formula  space group  case  method  remark  result
cubic TiCaS3  Pm-3m  -  TASK  doubtful: so small a gap may close between the k-points  median photon energy hν for optical transitions 2.452 eV
tetragonal AlScY2N4  I-4m2  -  HLE17  -  median photon energy hν for optical transitions 5.383 eV
cubic MgBa2SeO6  Fm-3m  +2.4% biaxial strain in the (001) plane, other dimensions held  DFT-PBEsol  -  median photon energy hν for optical transitions 8.543 eV; elastic strain energy 11.28 meV/atom; direction-averaged in-plane stress σ_ip (positive for tension) 6.042 GPa
hexagonal LiO  P63/mmc  -1.5% uniaxial strain along [1-100]  TASK  -  median photon energy hν for optical transitions 12.72 eV
triclinic Hg4Se3S  P-1  -  r2SCAN+D4  -  median photon energy hν for optical transitions 4.368 eV
monoclinic BiInSb2S3Te3  Pm  -  rev-vdW-DF2  -  median photon energy hν for optical transitions 1.906 eV
CN2OS2  P212121  -  rev-vdW-DF2  -  median photon energy hν for optical transitions 5.919 eV
chalcopyrite AlAgSe2  I-42d  +1% uniaxial strain along [001]  MS0  -  median photon energy hν for optical transitions 5.866 eV; elastic strain energy 0.237 meV/atom; applied uniaxial stress (σ > 0 for tension) 0.348 GPa